Relaxed structures from a DFT study of C on As's site at the B core of the 30° Shockley partial in BAs (F-43m)

They can include metastable forms and reference structures, such as a clean host or a free molecule. Learned potentials proposed many of the starting structures, and made any amorphous part.

The defect in the dipole's cell (As287B288C, charge +1), relaxed in r2SCAN:
576
Lattice="18.0959 -16.6167 0.8433 17.1672 16.6167 -0.6945 0 0 13.5337" pbc="T T T"
As 10.553 7.953 -0.268
B 12.528 8.639 -0.17
B 24.283 8.592 -0.184
B 14.58 3.106 -0.056
As 14.53 5.18 -0.114
As 20.431 5.176 -0.078
B 16.489 5.865 -0.092
B 22.389 5.869 -0.11
As 16.468 7.939 -0.107
As 22.333 7.926 -0.141
B 18.425 8.622 -0.102
As 12.544 10.726 -0.149
As 18.428 10.695 -0.08
B 14.522 11.401 -0.09
B 20.381 11.377 -0.1
As 18.516 2.416 -0.016
B 20.456 3.109 -0.04
As 14.57 13.478 -0.02
As 20.404 13.45 -0.044
B 16.545 14.168 0.002
As 16.666 -0.35 0.09
B 12.8 0.333 0.078
B 18.599 0.343 0.07
B 22.658 -2.404 0.224
As 10.906 -0.387 0.152
B 10.94 -2.474 0.256
As 24.71 -5.85 0.379
B 9.055 -5.308 0.403
As 9.052 -3.287 0.396
As 26.685 -3.01 0.422
As 7.102 -5.966 0.51
B 26.682 -5.125 0.471
B 5.178 -2.479 0.604
As 5.227 -0.375 0.738
B 28.699 -2.354 0.772
B 3.343 0.351 0.824
As 34.772 -0.354 0.968
B 32.854 0.355 1.018
As 3.544 2.435 1.006
B 5.549 3.112 1.081
As 28.835 -0.264 1.155
As 5.592 5.192 1.157
B 29.109 3.192 1.284
B 7.579 5.857 1.32
As 29.067 5.232 1.364
B 9.565 8.665 1.389
As 9.648 2.366 1.499
As 27.161 2.6 1.521
As 11.565 5.173 1.494
As 13.517 7.948 1.538
As 25.268 7.895 1.496
B 11.608 3.093 1.565
B 23.371 3.132 1.592
As 17.476 5.176 1.609
As 23.392 5.19 1.586
B 13.531 5.868 1.557
B 19.427 5.861 1.601
As 19.403 7.93 1.586
B 15.484 8.63 1.58
B 21.352 8.614 1.557
As 15.494 10.708 1.604
As 21.346 10.678 1.573
B 17.458 11.392 1.62
As 8.094 -0.566 1.745
B 21.541 0.354 1.732
As 15.577 2.414 1.663
As 21.447 2.423 1.652
B 17.524 3.104 1.661
B 25.419 5.804 1.737
As 17.498 13.468 1.684
B 19.457 14.16 1.673
B 17.744 -13.473 1.842
As 13.748 -0.361 1.805
As 19.606 -0.346 1.764
As 25.402 -0.274 1.754
B 9.904 0.313 1.81
B 15.68 0.341 1.772
As 15.786 -14.17 1.855
As 17.789 -11.401 1.909
B 19.754 -10.712 1.924
B 15.856 -7.95 1.948
As 15.845 -5.88 1.936
B 17.795 -5.186 1.924
As 17.752 -3.113 1.875
B 13.838 -2.434 1.887
B 19.7 -2.419 1.872
B 13.868 -10.703 1.976
As 13.905 -8.644 1.982
As 19.776 -8.635 1.951
B 21.742 -7.947 1.993
As 21.739 -5.867 1.975
B 11.943 -5.216 1.992
B 23.702 -5.166 2.037
As 11.913 -3.147 1.951
As 23.671 -3.083 1.966
B 25.624 -2.341 2.022
As 25.694 -8.658 2.139
B 10.02 -7.983 2.087
As 10.015 -5.938 2.087
B 8.07 -2.572 2.077
As 27.676 -5.849 2.206
B 6.123 -5.262 2.213
As 6.131 -3.208 2.247
B 27.143 0.638 2.184
B 29.66 -5.183 2.372
As 29.699 -3.096 2.449
B 6.346 0.316 2.408
B 31.704 -2.434 2.52
As 2.384 -0.361 2.498
B 0.465 0.35 2.547
As 31.893 -0.349 2.692
B 30.014 0.364 2.778
As 6.553 2.385 2.766
As 30.07 2.464 2.928
B 8.576 3.03 3.093
B 26.244 3.613 3.141
As 8.577 5.14 3.057
C 26.213 5.275 3.132
B 27.843 5.816 3.059
As 10.553 7.955 3.116
B 10.554 5.855 3.15
B 22.352 5.861 3.243
As 22.333 7.927 3.233
B 12.527 8.642 3.214
B 24.28 8.624 3.169
As 12.541 10.73 3.235
As 12.62 2.403 3.306
As 24.374 2.522 3.28
B 14.575 3.104 3.33
B 20.457 3.106 3.337
As 14.527 5.178 3.27
As 20.411 5.175 3.291
B 16.486 5.864 3.291
As 16.467 7.939 3.276
B 18.424 8.623 3.28
As 18.43 10.697 3.302
B 14.518 11.402 3.297
B 20.385 11.381 3.282
As 20.418 13.456 3.335
B 18.617 0.341 3.447
B 24.384 0.412 3.391
As 18.518 2.414 3.364
As 14.562 13.481 3.37
B 16.537 14.169 3.391
As 18.698 -14.175 3.524
B 20.674 -13.477 3.547
As 16.68 -0.352 3.469
As 22.494 -0.314 3.461
B 12.742 0.333 3.482
B 14.839 -13.462 3.569
As 14.861 -11.394 3.631
As 20.728 -11.403 3.617
B 16.817 -10.707 3.608
As 16.836 -8.635 3.634
B 18.793 -7.946 3.637
As 18.784 -5.871 3.625
B 14.858 -5.204 3.626
B 20.742 -5.179 3.646
As 14.822 -3.129 3.58
As 20.701 -3.103 3.589
B 10.926 -2.46 3.643
B 16.761 -2.428 3.554
B 22.652 -2.391 3.612
As 10.809 -0.394 3.556
B 22.706 -10.722 3.679
As 10.952 -8.714 3.749
As 22.731 -8.637 3.7
B 12.909 -7.991 3.681
As 12.913 -5.913 3.671
B 24.706 -7.949 3.796
As 24.713 -5.85 3.762
B 9.029 -5.24 3.789
As 9.014 -3.174 3.788
As 26.701 -3.022 3.797
As 7.092 -5.941 3.88
B 26.688 -5.131 3.851
B 5.207 -2.483 3.985
B 27.21 0.632 3.998
B 28.726 -2.37 4.133
As 5.342 -0.394 4.097
B 3.414 0.341 4.178
As 34.746 -0.353 4.375
As 28.965 -0.288 4.416
B 32.821 0.355 4.428
As 3.557 2.429 4.381
B 5.556 3.106 4.453
As 5.596 5.189 4.535
B 29.13 3.2 4.649
B 25.421 5.802 4.565
As 27.189 2.59 4.689
As 29.071 5.237 4.668
B 7.581 5.855 4.701
As 25.269 7.892 4.803
B 9.565 8.665 4.774
As 9.621 2.356 4.889
As 11.558 5.167 4.88
As 23.391 5.191 4.888
B 13.527 5.864 4.941
As 13.516 7.945 4.92
B 21.35 8.612 4.933
As 25.53 -0.259 5.016
As 15.58 2.414 5.043
As 21.438 2.424 5.039
B 11.595 3.083 4.95
B 17.525 3.104 5.042
B 23.361 3.134 4.964
As 17.476 5.176 4.992
B 19.425 5.861 4.978
As 19.401 7.929 4.967
B 15.483 8.628 4.962
As 15.496 10.705 4.986
As 21.343 10.675 4.957
B 17.461 11.391 5.002
B 15.69 0.341 5.141
B 21.519 0.353 5.138
As 17.503 13.466 5.063
B 19.463 14.159 5.051
As 15.777 -14.171 5.245
B 17.738 -13.473 5.23
As 13.765 -0.36 5.168
As 19.592 -0.347 5.165
B 9.797 0.301 5.247
As 17.786 -11.4 5.291
B 13.868 -10.698 5.317
B 19.752 -10.71 5.308
As 19.776 -8.633 5.334
B 15.856 -7.948 5.328
As 15.845 -5.88 5.319
B 17.794 -5.186 5.307
As 11.916 -3.148 5.325
As 17.75 -3.114 5.259
As 23.685 -3.072 5.343
B 13.841 -2.434 5.264
B 19.696 -2.419 5.258
As 13.906 -8.641 5.356
B 10.021 -7.984 5.441
B 21.744 -7.945 5.376
As 10.016 -5.94 5.446
As 21.742 -5.863 5.357
B 11.944 -5.217 5.367
B 23.709 -5.16 5.417
B 25.65 -2.329 5.383
As 25.694 -8.659 5.521
B 8.044 -2.565 5.545
As 27.673 -5.848 5.592
B 6.118 -5.267 5.596
As 6.117 -3.217 5.648
B 29.655 -5.18 5.76
As 29.689 -3.091 5.841
B 6.233 0.333 5.849
B 31.687 -2.429 5.912
As 8.034 -0.561 5.91
As 2.414 -0.362 5.858
B 0.495 0.351 5.911
As 31.801 -0.337 6.105
B 29.848 0.389 6.2
As 6.527 2.397 6.161
As 30.023 2.467 6.319
As 8.572 5.142 6.443
As 26.247 5.194 6.434
B 28.175 5.899 6.416
B 8.566 3.035 6.481
B 26.282 3.123 6.504
B 10.552 5.855 6.535
As 10.553 7.953 6.499
B 24.282 8.591 6.523
As 24.355 2.445 6.649
B 22.383 5.868 6.6
As 22.333 7.925 6.609
B 12.528 8.639 6.596
As 12.544 10.725 6.615
B 24.515 0.387 6.739
As 12.63 2.404 6.685
As 18.514 2.416 6.749
B 14.58 3.106 6.711
B 20.453 3.109 6.719
As 14.529 5.18 6.653
As 20.426 5.176 6.661
B 16.488 5.865 6.675
As 16.467 7.939 6.66
B 18.425 8.621 6.663
As 18.428 10.695 6.686
B 14.522 11.4 6.677
B 20.381 11.377 6.666
As 14.57 13.477 6.746
As 20.404 13.45 6.722
As 22.56 -0.334 6.821
B 12.8 0.333 6.845
B 18.598 0.343 6.835
B 16.545 14.168 6.768
As 18.709 -14.175 6.903
B 20.682 -13.479 6.924
B 16.758 -2.424 6.938
As 10.906 -0.388 6.919
As 16.665 -0.35 6.856
B 14.815 -13.471 6.957
As 14.841 -11.399 7.002
As 20.731 -11.404 6.996
B 16.806 -10.711 6.986
As 16.833 -8.638 7.015
B 18.791 -7.948 7.02
As 18.784 -5.873 7.007
B 14.863 -5.192 7.01
B 20.742 -5.182 7.028
As 14.821 -3.121 6.964
As 20.702 -3.106 6.97
B 10.94 -2.474 7.022
B 22.658 -2.404 6.991
B 22.709 -10.726 7.06
As 10.993 -8.658 7.123
As 22.732 -8.64 7.082
B 12.936 -7.958 7.062
As 12.922 -5.893 7.054
As 24.71 -5.851 7.145
B 24.705 -7.95 7.179
As 7.101 -5.967 7.247
B 9.055 -5.309 7.163
B 26.682 -5.127 7.236
As 9.052 -3.288 7.161
As 26.688 -3.014 7.187
B 5.177 -2.479 7.371
B 28.707 -2.371 7.538
As 5.227 -0.375 7.505
B 3.342 0.351 7.591
As 34.772 -0.354 7.734
B 32.853 0.355 7.782
As 3.544 2.435 7.773
B 5.549 3.111 7.848
As 28.852 -0.295 7.921
As 5.591 5.191 7.923
B 29.114 3.184 8.06
As 29.133 5.232 8.091
B 7.578 5.857 8.086
B 25.265 5.903 8.176
As 25.245 7.946 8.208
B 9.565 8.663 8.156
As 9.648 2.365 8.266
As 27.181 2.52 8.25
B 11.608 3.092 8.332
B 23.37 3.127 8.346
As 11.565 5.173 8.262
As 23.335 5.191 8.299
B 13.532 5.868 8.325
As 13.518 7.949 8.305
As 19.406 7.929 8.349
B 15.485 8.63 8.347
B 21.355 8.611 8.316
As 21.348 10.675 8.336
As 15.578 2.415 8.429
As 21.442 2.421 8.413
B 17.525 3.105 8.427
As 17.482 5.176 8.374
B 19.437 5.861 8.359
As 15.495 10.708 8.371
B 17.46 11.391 8.388
B 19.458 14.159 8.44
As 8.094 -0.567 8.512
As 19.603 -0.347 8.53
As 25.398 -0.295 8.517
B 15.68 0.342 8.538
B 21.537 0.35 8.497
As 17.499 13.467 8.451
As 15.787 -14.171 8.62
B 17.744 -13.474 8.607
As 17.753 -3.113 8.641
B 19.699 -2.42 8.638
As 13.749 -0.36 8.571
B 9.904 0.312 8.576
As 17.785 -11.401 8.67
B 13.907 -10.701 8.723
B 19.751 -10.713 8.688
As 13.915 -8.638 8.743
As 19.775 -8.637 8.716
B 15.862 -7.947 8.712
As 15.849 -5.877 8.701
As 21.736 -5.87 8.741
B 17.797 -5.185 8.69
As 11.913 -3.145 8.716
As 23.668 -3.092 8.732
B 13.839 -2.433 8.653
B 10.027 -7.987 8.841
B 21.741 -7.95 8.758
As 10.016 -5.937 8.85
B 11.946 -5.214 8.757
B 23.7 -5.172 8.803
B 8.071 -2.574 8.843
B 25.62 -2.356 8.787
As 25.693 -8.659 8.906
B 27.167 0.57 8.943
As 27.677 -5.852 8.973
B 6.128 -5.274 8.969
As 6.134 -3.216 9.01
B 29.663 -5.191 9.14
As 29.706 -3.11 9.216
B 6.346 0.314 9.175
B 31.708 -2.439 9.288
As 2.384 -0.362 9.265
B 0.464 0.35 9.313
As 31.901 -0.353 9.459
B 30.022 0.351 9.545
As 6.553 2.384 9.533
As 30.078 2.453 9.697
As 8.577 5.14 9.824
B 28.171 5.917 9.803
B 8.576 3.029 9.86
B 26.216 3.282 9.905
As 26.212 5.284 9.899
B 10.553 5.855 9.918
As 10.553 7.955 9.883
B 24.276 8.614 9.936
As 24.331 2.456 10.047
As 14.531 5.179 10.037
B 22.36 5.868 10.011
As 16.47 7.939 10.043
As 22.33 7.93 10
B 12.527 8.64 9.982
B 18.429 8.621 10.047
As 12.542 10.728 10.005
B 20.39 11.378 10.049
As 12.621 2.404 10.073
As 18.521 2.415 10.131
B 14.577 3.104 10.097
B 20.46 3.107 10.104
As 20.417 5.176 10.057
B 16.494 5.865 10.059
As 18.433 10.695 10.069
B 14.519 11.401 10.065
As 14.564 13.478 10.138
As 20.42 13.452 10.102
As 16.683 -0.349 10.236
As 22.48 -0.337 10.227
B 12.742 0.333 10.249
B 18.618 0.343 10.214
B 24.367 0.369 10.158
B 16.538 14.168 10.159
As 18.698 -14.175 10.291
B 14.845 -13.465 10.337
B 20.674 -13.478 10.314
As 14.827 -3.121 10.347
B 16.764 -2.423 10.321
As 10.809 -0.394 10.323
As 14.875 -11.396 10.397
As 20.725 -11.404 10.384
B 16.824 -10.708 10.375
B 22.704 -10.723 10.445
As 16.839 -8.636 10.401
B 12.943 -7.954 10.447
B 18.794 -7.947 10.404
As 12.93 -5.891 10.438
As 18.783 -5.874 10.392
B 14.869 -5.191 10.393
B 20.739 -5.185 10.413
As 20.695 -3.112 10.356
B 10.927 -2.461 10.41
B 22.644 -2.407 10.378
As 11.003 -8.655 10.513
As 22.73 -8.639 10.467
As 24.712 -5.854 10.529
B 24.705 -7.951 10.563
As 7.094 -5.946 10.647
B 9.031 -5.244 10.556
B 26.688 -5.135 10.618
As 9.015 -3.176 10.555
As 26.702 -3.03 10.564
B 5.21 -2.491 10.752
B 27.228 0.566 10.768
B 28.735 -2.389 10.9
As 5.343 -0.399 10.864
B 3.415 0.339 10.945
As 34.748 -0.354 11.143
As 3.558 2.427 11.148
As 28.986 -0.318 11.186
B 32.824 0.354 11.197
B 5.556 3.105 11.22
As 5.595 5.188 11.301
B 29.134 3.192 11.408
As 27.213 2.512 11.492
As 29.141 5.236 11.469
B 7.58 5.855 11.468
B 9.564 8.665 11.542
As 11.559 5.167 11.646
As 25.245 7.949 11.627
As 9.621 2.355 11.656
B 11.595 3.083 11.717
B 23.366 3.129 11.745
As 23.334 5.193 11.708
B 13.529 5.864 11.708
B 25.264 5.906 11.655
As 13.517 7.945 11.688
As 19.406 7.928 11.737
B 15.485 8.627 11.73
B 21.354 8.61 11.709
As 21.345 10.672 11.727
As 25.526 -0.279 11.782
As 15.582 2.415 11.81
As 21.439 2.421 11.809
B 17.529 3.105 11.81
As 17.485 5.176 11.763
B 19.44 5.861 11.755
As 15.497 10.705 11.753
B 17.462 11.39 11.769
As 17.504 13.465 11.83
B 19.464 14.158 11.818
As 13.766 -0.359 11.936
As 19.592 -0.348 11.933
B 15.691 0.342 11.909
B 21.519 0.349 11.906
As 15.781 -14.171 12.014
B 17.74 -13.473 11.998
As 17.751 -3.113 12.027
B 13.843 -2.433 12.032
B 19.696 -2.42 12.025
B 9.797 0.3 12.014
As 17.785 -11.401 12.063
B 13.912 -10.698 12.104
B 19.751 -10.711 12.077
As 13.917 -8.636 12.129
As 19.775 -8.634 12.102
B 15.863 -7.946 12.097
B 21.742 -7.946 12.144
As 15.849 -5.876 12.087
As 21.74 -5.866 12.125
B 11.948 -5.215 12.136
B 17.796 -5.185 12.075
As 11.917 -3.146 12.093
As 23.681 -3.08 12.111
B 10.027 -7.988 12.221
As 10.018 -5.939 12.217
B 23.707 -5.165 12.184
B 25.646 -2.343 12.151
As 25.693 -8.66 12.289
B 8.045 -2.567 12.312
As 27.673 -5.849 12.361
B 6.123 -5.28 12.373
As 6.12 -3.224 12.418
B 29.655 -5.182 12.531
As 29.69 -3.094 12.614
As 2.414 -0.363 12.625
B 6.233 0.332 12.615
B 31.688 -2.43 12.68
As 8.035 -0.562 12.676
B 0.495 0.351 12.679
As 31.805 -0.338 12.876
As 6.527 2.396 12.928
B 29.854 0.388 12.967
As 30.027 2.468 13.087
B 8.566 3.035 13.248
As 8.572 5.142 13.209
B 28.174 5.898 13.186
B 26.282 3.126 13.28
As 26.248 5.197 13.347
B 10.552 5.855 13.301
As 24.358 2.445 13.428
B 24.517 0.387 13.507
As 12.63 2.404 13.452
As 22.562 -0.334 13.588
As 18.709 -14.175 13.671
B 14.818 -13.471 13.725
B 20.683 -13.48 13.692
As 14.821 -3.121 13.732
As 20.703 -3.106 13.738
B 16.759 -2.424 13.706
As 14.846 -11.399 13.794
As 20.732 -11.405 13.765
B 16.808 -10.711 13.766
B 22.709 -10.725 13.827
As 16.834 -8.637 13.787
As 22.732 -8.639 13.85
B 12.936 -7.959 13.833
B 18.792 -7.947 13.789
As 12.923 -5.893 13.824
As 18.784 -5.872 13.776
B 14.863 -5.192 13.778
B 20.742 -5.181 13.796
As 10.994 -8.659 13.903
B 24.705 -7.949 13.947
